compound, symmetry, system, theory, remark, energy barrier to migration with the cell volume changed hydrostatically by -1.5% [eV], energy barrier to migration with the cell volume changed hydrostatically by +1.5% [eV], lowest migration barrier over all orientations under -2% biaxial strain in the (001) plane [eV], lowest migration barrier over all orientations under +2% biaxial strain in the (001) plane [eV], "migration energy at -1% strain under uniaxial stress along [110], most favorable orientation [eV]", "migration energy at +1% strain under uniaxial stress along [110], most favorable orientation [eV]"
cubic Y2O3, -, "In_i migration, path: the lowest for long-range travel, charge +1", DFT-r2SCAN, a rival form or path lies close; not checked against measurements, 1.088, 0.956, 0.971, 0.762, 1.031, 1.016
zinc-blende GaP, F-43m, "Ar_i migration, path: the lowest for long-range travel, charge 0", DFT-r2SCAN, not checked against measurements, 0.865, 0.819, 0.864, 0.778, 0.791, 0.772